First-principles data

1. Zr3Te2I6 (P-3m1): r2SCAN+rVV10 E_form -1.07 eV per atom
2. HoCr6Ge4C (R-3m): r2SCAN (remark: 4f moments left out) net magnetization 0.48 Bohr magnetons per atom